DFT results

Compound & Space group & System & Method & Remark & Result \\
\hline
hexagonal FeInO3 & P63/mmc & - & DFT (r2SCAN) & - & calculated band gap 1.33 eV \\
nordenskiöldine (CaSn(BO3)2) & - & (10-17) slab & DFT (r2SCAN) & - & γ_surf 1.05 J/m2 \\
CuIn3P2Se2 & P-4m2 & - & DFT (r2SCAN) & - & volume 25.1 Å³/atom \\
orthorhombic BaNb6O16 & Amm2, orthorhombic & - & r²SCANh & without LO-TO splitting & highest optical phonon frequency at Γ 895 1/cm \\
tetragonal TmRu2Ge2 & I4/mmm, tetragonal & - & DFT (r2SCAN) & - & volume 17.3 Å³/atom \\
monoclinic Ba2Cr2Ti4O13 & C2/m, monoclinic & - & r²SCAN+U & - & magnetization M 0.00 μB/atom \\
tetragonal Ca2Zn7Ga & P-4m2, tetragonal & - & DFT (r2SCAN) & - & formation enthalpy -0.29 eV atom⁻¹ \\
Mn2FeAl3 & C2/m & (310) surface & DFT (r2SCAN) & - & workfunction 4.61 eV \\